Compound, Space group, System, Method, Remark, Result
MoAsF, R3m, "sheet, 2 layers", DFT-PBE, doubtful, VBM depth below vacuum 5.74 eV
BaZnF4 (barium zinc fluoride), Cmc21, "(010) surface, 21.8 Å film", DFT-r2SCAN, -, calculated lowest direct bandgap 5.415 eV
NiFeMn, P3m1, -, PET-OMat-S (machine-learned potential), -, volume 10.7 A^3/atom
ordered In0.5Ga0.5AlO3, R3, "neutral gallium-on-aluminum antisite (Ga_Al) (site 2 of 2), 40-atom cell, from the pure elements", MACE-MPA-0 (machine-learned potential), -, formation enthalpy 2.84 eV
rock-salt sodium hydride, -, "(110) surface, 11.9 Å film", DFT-r2SCAN, -, surface formation energy 0.53 J m-2
Ga6P5As, P3m1, -, DFT (LDA), -, calculated largest eigenvalue gap in the neighborhood of the Fermi level 1.264 eV; calculated E_LUMO − E_HOMO 1.264 eV
D022 Ga3Nb, -, "(100) surface, 7.5 Å film", DFT-PBEsol, -, D(E) averaged from about 0.2 eV below to about 0.2 eV above E_F 0.537 states/eV per atom
Nb6AsP5, C2, "tungsten-on-niobium substitution (W_Nb) (site 4 of 4), 1 in 30", DFT-r2SCAN, -, a-axis lattice constant 4.745 Å; b 11.51 Å; unit cell dimension c 7.477 Å; average of the 6 shortest interatomic distances from the doping site 2.518 Å; relative change in volume per atom -0.421 %